DFT results

## CrBe12 in I4/mmm
r2SCAN meta-GGA results
⟨q_Bader⟩(Cr): 0.47 e
⟨q_Bader⟩(Be): 1.07 e

## Sr₂MgCu₄Sn₃ intermetallic in #115
r2SCAN meta-GGA results
interband part of Im ε(ω) at a photon energy of 3 eV: 8.8
interband part of Im ε(ω) at a photon energy of 5 eV: 5.3

## PbMg(BO₃)₂ in #148
HSE06 hybrid DFT results
calculated VBM–CBM gap: 3.6 eV

## K3Ce2ThS6 in C2/m
r²SCAN+rVV10 results
heat of formation: -2.1 eV per atom

## Ba₂Au₄InGa₃ intermetallic in #115
r2SCAN meta-GGA results
hyperbolic window width: 0.00 eV
average interband ε₂ between 800 and 2500 nm: 33

## Zr₃Pd₂Pt intermetallic in #11
r2SCAN meta-GGA results
resistivity × MFP, worst axis: 26.9 ×10⁻¹⁶ Ω m²

## Sr₄AlSn₈ intermetallic in #25, 119Sn Mössbauer effect
r2SCAN meta-GGA results
⟨δ⟩ relative to CaSnO₃ or SnO₂: 2.28 mm/s

## RaPbZrTiO₆ in #99
HSE06 hybrid DFT results
calculated direct band gap: 3.73 eV
calculated electronic band gap Eg with SOC included: 3.03 eV
calculated lowest direct bandgap including spin-orbit interaction: 3.62 eV

## Hf₂Ni₃IrSi₄ (hafnium nickel iridium silicide) in #115
r2SCAN meta-GGA results
interband part of Im ε(ω) at a photon energy of 3 eV: 16
interband part of Im ε(ω) at a photon energy of 5 eV: 8.8

## K₂Cr₂SnS₆ (potassium chromium tin sulfide) in #12
r2SCAN meta-GGA results
largest local spin moment inside an integration sphere: 2.77 μB

## Ba₄Pa₃VO₁₂ (barium protactinium vanadium oxide) in #229
r2SCAN meta-GGA results
μ0M: 0.14 T
spin polarization at the Fermi level: 100 %

## Y₃Ni₃In intermetallic in #63
r2SCAN meta-GGA results
resistivity × MFP, worst axis: 27.3 ×10⁻¹⁶ Ω m²